WC run on La2Mg (space group I4/mmm, no. 139) finished: density of states within about 0.2 eV of the Fermi level = 1.165 states/eV per atom, mean Fermi velocity = 3.525 10⁵ m/s, Drude plasma energy (mean over directions) = 4.395 eV, Drude plasma energy (in the basal plane) = 4.748 eV, Drude plasma energy (along c) = 3.587 eV, resistivity times mean free path, ρλ (mean over directions) = 11.73 10⁻¹⁶ Ω m²
DFT-HSE06 run on Fe2SrSiP (space group I4mm, no. 107) finished: density of states within about 0.2 eV of the Fermi level = 0.271 states/eV per atom
DFT (LDA) run on Pt2YCa (space group P4/mmm, no. 123), uniaxially strained by -0.75% along [001] finished: density of states within about 0.2 eV of the Fermi level = 0.398 states/eV per atom, mean Fermi velocity = 7.417 10⁵ m/s, energy relative to the unstrained cell = 0.291 meV/atom, uniaxial stress, positive in tension = -0.630 GPa
DFT-PBEsol run on Au2AgZn (space group P4/mmm), at 6 GPa finished: density of states within about 0.2 eV of the Fermi level = 0.267 states/eV per atom, mean Fermi velocity = 10.57 10⁵ m/s
HISS run on WMoIrCo (space group Pmmm) finished: density of states within about 0.2 eV of the Fermi level = 0.344 states/eV per atom, mean Fermi velocity = 8.476 10⁵ m/s
rMS-RPBEl run on ZnPt3CaSr (space group R3m, no. 160), under 20 GPa pressure finished: density of states within about 0.2 eV of the Fermi level = 0.245 states/eV per atom
DFT-PBEsol run on AlZnMgEu (space group F-43m, no. 216), under 1.5 GPa pressure finished: density of states within about 0.2 eV of the Fermi level = 0.801 states/eV per atom, mean Fermi velocity = 3.378 10⁵ m/s, spin polarisation near the Fermi level = 54.53 %, largest spin moment on one atom = 6.477 μB
DFT (LDA) run on B2 ZnMn (space group Pm-3m, no. 221) finished: density of states within about 0.2 eV of the Fermi level = 0.629 states/eV per atom, mean Fermi velocity = 2.691 10⁵ m/s, spin polarisation near the Fermi level = -64.97 %, largest spin moment on one atom = 2.654 μB; vs measured: Mn0.50Zn0.50 (alloy, β1, CsCl type, Pm-3m): ordered moment 3.4 μB (for Mn, canted, total Mn moment, neutron diffraction)
BLYP run on Ga3Rh2Ir (space group P4/mmm, no. 123) finished: density of states within about 0.2 eV of the Fermi level = 0.410 states/eV per atom
OFR2 run on In3AgSr2 (space group Cm, no. 8) finished: density of states within about 0.2 eV of the Fermi level = 0.500 states/eV per atom
optB88-vdW run on InGa2PBi2 (space group I-4m2) finished: density of states within about 0.2 eV of the Fermi level = 0.156 states/eV per atom
DFT-HSE06 run on Mo7Ta (space group Cmmm, no. 65) finished: density of states within about 0.2 eV of the Fermi level = 0.438 states/eV per atom
DFT-PBEsol run on PdRhBa2 (space group R3m, no. 160), ε = +2.25% along [1-100], all other strain components zero finished: density of states within about 0.2 eV of the Fermi level = 0.736 states/eV per atom, mean Fermi velocity = 2.451 10⁵ m/s, energy relative to the unstrained cell = 4.026 meV/atom, uniaxial stress, positive in tension = 1.525 GPa
r2SCAN+rVV10 run on WGe2 (space group I4/mmm, no. 139) finished: density of states within about 0.2 eV of the Fermi level = 0.195 states/eV per atom, mean Fermi velocity = 4.663 10⁵ m/s
WC run on Ag4Nb (space group I4/m, no. 87), lattice fixed to that of NbPd4 finished: density of states within about 0.2 eV of the Fermi level = 0.992 states/eV per atom
HISS run on Al2Co2Si (space group P-3m1, no. 164) finished: density of states within about 0.2 eV of the Fermi level = 0.389 states/eV per atom, shear modulus (Hill average) = 109.3 GPa, Young's modulus (Hill average) = 275.5 GPa, elastic constant C11 = 334.1 GPa, elastic constant C12 = 157.6 GPa, elastic constant C13 = 102.2 GPa
DFT (LDA) run on MoTiGe2Si2 (space group Amm2, no. 38) finished: density of states within about 0.2 eV of the Fermi level = 0.431 states/eV per atom
HISS run on Ba2CuO3 (space group Immm) finished: density of states within about 0.2 eV of the Fermi level = 0.083 states/eV per atom
BEEF-vdW run on Rh3AsP (space group I2_12_12_1, no. 24) finished: density of states within about 0.2 eV of the Fermi level = 0.530 states/eV per atom
OFR2 run on Al4Ru5W (space group P4/mmm, no. 123) finished: density of states within about 0.2 eV of the Fermi level = 0.738 states/eV per atom
DFT-PBEsol run on ScBiS2 (space group C2/c), -2.4% uniaxial strain along [010], other dimensions held finished: density of states within about 0.2 eV of the Fermi level = 0.135 states/eV per atom, energy relative to the unstrained cell = 3.882 meV/atom, uniaxial stress, positive in tension = -2.283 GPa
DFT-r2SCAN run on Al4Mo (space group I4/m, no. 87) finished: density of states within about 0.2 eV of the Fermi level = 0.478 states/eV per atom, Drude plasma energy (mean over directions) = 2.693 eV, Drude plasma energy (in the basal plane) = 2.745 eV, Drude plasma energy (along c) = 2.587 eV, resistivity times mean free path, ρλ (mean over directions) = 21.86 10⁻¹⁶ Ω m², resistivity times mean free path, ρλ (in the basal plane) = 20.66 10⁻¹⁶ Ω m²
DFT-HSE06 run on CoPtCu (space group P4/nmm) finished: density of states within about 0.2 eV of the Fermi level = 0.362 states/eV per atom, spin polarisation near the Fermi level = -32.20 %, elastic constant C11 = 308.2 GPa, elastic constant C12 = 69.38 GPa, elastic constant C13 = 140.8 GPa, elastic constant C33 = 185.1 GPa
DFT-PBEsol run on BaAsSi (space group P-6m2) finished: density of states within about 0.2 eV of the Fermi level = 0.501 states/eV per atom, mean Fermi velocity = 6.398 10⁵ m/s, Drude plasma energy (mean over directions) = 4.996 eV, Drude plasma energy (in the basal plane) = 5.615 eV, Drude plasma energy (along c) = 3.437 eV, resistivity times mean free path, ρλ (mean over directions) = 15.34 10⁻¹⁶ Ω m²
DFT (LDA) run on ZrScN (space group P-6m2, no. 187) finished: density of states within about 0.2 eV of the Fermi level = 0.359 states/eV per atom
WC run on TiCu5Sb (space group P4/mmm) finished: density of states within about 0.2 eV of the Fermi level = 0.766 states/eV per atom
DFT-PBEsol run on AuGaO2 (space group P63/mmc) finished: density of states within about 0.2 eV of the Fermi level = 0.091 states/eV per atom
HISS run on Zn3Sc2Ge (space group R-3m, no. 166) finished: density of states within about 0.2 eV of the Fermi level = 0.400 states/eV per atom, shear modulus (Hill average) = 48.93 GPa, Young's modulus (Hill average) = 123.1 GPa, elastic constant C11 = 172.7 GPa, elastic constant C12 = 56.11 GPa, elastic constant C13 = 66.29 GPa
SOGGA run on AlB2-type ZrB2, shear strain of +2.25% between the [11-20] and [1-100] directions finished: density of states within about 0.2 eV of the Fermi level = 0.102 states/eV per atom, energy relative to the unstrained cell = 4.378 meV/atom, shear stress = 6.173 GPa
optPBE-vdW run on Au2YSi2 (space group I4/mmm, no. 139) finished: density of states within about 0.2 eV of the Fermi level = 0.255 states/eV per atom
r2SCAN+SOC run on CrMn2Ga (space group Fm-3m), +1.2% biaxial strain in the (001) plane (remark: doubtful: the run may have ended in a false, metastable or unconverged electronic or spin state) finished: density of states within about 0.2 eV of the Fermi level = 0.858 states/eV per atom, largest spin moment on one atom = 3.817 μB, largest orbital moment on one atom, in size = 0.021 μB
rVV10 run on PtSnS2Te2 (space group P2/m, no. 10), ε = -3.6% along [100], all other strain components zero (remark: doubtful: it relaxed to a cell whose proportions differ from the given one's by over 8%) finished: density of states within about 0.2 eV of the Fermi level = 0.290 states/eV per atom, energy relative to the unstrained cell = 4.319 meV/atom, uniaxial stress, positive in tension = -1.543 GPa